Calculations on LuZrMnB6 in Pbam, #55 (double counting: fixed, kelvin: 600) with PBEsol+DMFT at 600 K with a fixed double counting yield a percentage of magnetic-ion-derived states at the poorer edge of the DMFT gap Eg, reported as 0 if Eg is zero or set by a wide band of 0.00 % and an average long-lived magnetic moment of the Mn atoms from DMFT of 0.20 Bohr magnetons.
With DFT (r2SCAN), we obtain for Sr15Ti6Tc4O35 in Immm, #71 a mean atomic volume of 13 Å³ per atom.
With DFT (r2SCAN), we obtain for V2FeIr in Pmmm, #47 (remark: the magnetic order is undecided) a maximum on-site magnetic moment of 3.00 Bohr magnetons, a saturation magnetic polarisation Js of 0.66 T, an unsigned degree of spin polarisation at EF of 0.00 % and an energetic preference for ferromagnetism over the lowest-lying alternative ordering of 0.0 meV per magnetic atom.
Calculations on TiTaO3 in P-62m, #189 with r2SCAN+U yield a net magnetic moment μ of 0.0 μB/atom.